Simulation summary

* AlGaTe3 (space group Cc), -2% biaxial strain in the (100) plane: HSE12s theoretical band gap E_g 1.20 eV
* ZrS3 (space group P21/m): LDA theoretical band gap E_g 0.83 eV; vs expt.: optical gap 2.17 eV (monoclinic, single crystal, optical transmission)